Within LDA on PBEsol geometries, O atoms randomly occupying interstitial sites in AlCo (space group Pm-3m) (concentration of 6.1 per 100 lattice sites, magnetic moments initialized parallel) (remark: the interstitials may not be on their most stable site; not fully relaxed) is found to have an average local moment magnitude of 0.00 Bohr magnetons and a maximum absolute atomic magnetic moment of 0.08 Bohr magnetons.
Within LDA on PBEsol geometries, disorder due to antisite defects in Co2Si (space group Pnma) (S = 0.91, where S = 1 is full order and S = 0 a random alloy, magnetic moments started ferromagnetic) (remark: any ferromagnetism of this host is weak, and may not be real) is found to have an average local moment magnitude of 0.21 Bohr magnetons and a maximum absolute atomic magnetic moment of 1.63 Bohr magnetons.